First-principles data

r2SCAN+rVV10 gives a neutral Pt-on-Ti antisite (site 1 of 4) in Ti4Pt4GeSi3 (space group R3m) (36-atom cell, from the pure elements) (remark: doubtful: it includes the strain energy of another functional's geometry) a formation energy E_f of 4.32 eV.

HSE06 gives ruthenium on the rhodium site (Ru_Rh) in RhMn3Nb2 (space group P63/mmc) (1 in 6) a density of states within about 0.4 eV of the Fermi energy of 0.603 states/eV per atom.

r2SCAN+D3(BJ)+SOC gives Se substituting for P in BaInP (space group Pnma) (1 in 8) (remark: doubtful: it includes the strain energy of another functional's geometry) a ΔE_sub of -0.73 eV.

LDA predicts that CoIr2 (space group C2/m) has a density of states within about 0.2 eV of the Fermi energy of 1.289 states/eV per atom, a spin polarization near the Fermi level of -2.28 % and a max. atomic spin moment m_s of 1.284 μ_B.

r2SCAN+rVV10 predicts that platinum on the palladium site (Pt_Pd) (next to 2 Co, 5 Ni and 5 Pd) in Ni3Pd3Co2 (space group Cm) (1 in 9) has a density of states within about 0.4 eV of the Fermi energy of 0.988 states/eV per atom, a spin polarization near the Fermi level of -70.76 %, a net spin magnetization integrated over the cell of 21.89 μ_B and a max. atomic spin moment m_s of 2.163 μ_B.

r²SCAN predicts that the ZnMo2 (10-10) surface (space group P-3m1) (7.7 Å film) has a surface energy per unit area of 3.05 J m-2.

r²SCAN gives the Cu2Ni3Co (100) surface (space group Pmn21) (7.4 Å film) a calculated E_gap of 0.00 eV.

HSE03 gives stannite-type SnZnCu2Se4 (remark: doubtful) a calculated largest eigenvalue gap in the neighborhood of the Fermi level of 0.527 eV. Measurements on SnZnCu2Se4 (I-4) find a band gap of 1.04 eV.

MACE-MPA-0 (machine-learned potential) predicts that UZrS2Se2 (space group Pmn21) has a mean atomic volume of 20.2 Å³ per atom.

r2SCAN+D3(BJ) gives the (100) surface of LiCdPSe4 (space group I-4) (15.4 Å film) a surface energy per unit area of 0.38 J m-2.

SCAN+rVV10 predicts that the (11-20) surface of Li2BaCaP2 (space group P-3m1) (8.8 Å film) (remark: doubtful: it includes the strain energy of another functional's geometry) has a surface energy per unit area of 0.83 J m-2.

r²SCAN predicts that Zn3Ta (space group P63/mmc) has a mean atomic volume of 14.7 Å³ per atom.

HISS predicts that the Nb2Na2Se3S (11-20) surface (space group P3m1) (8.7 Å film) (remark: doubtful: it includes the strain energy of another functional's geometry) has a surface energy per unit area of 0.93 J m-2.

vdW-DF3-opt2 gives a neutral interstitial nitrogen atom (N_i) in ordered Ba0.25Ca0.75Pd2 (space group P3m1) (36-atom cell, from the pure elements) (remark: doubtful: it includes the strain energy of another functional's geometry) a formation energy E_f of 0.39 eV.

r²SCAN gives InTlNi6Y4Ge8 (space group I-42m) a calculated E_gap of 0.00 eV.

r²SCAN gives Ag substituting for Hg in Cs2K2HgSb2 (space group R-3m) (1 in 4) a unit cell dimension a of 6.143 Å, a cell length c of 32.19 Å, an average distance from the dopant site to its 2 nearest neighbors of 2.628 Å and a lattice volume change on a per-atom basis of -0.837 %.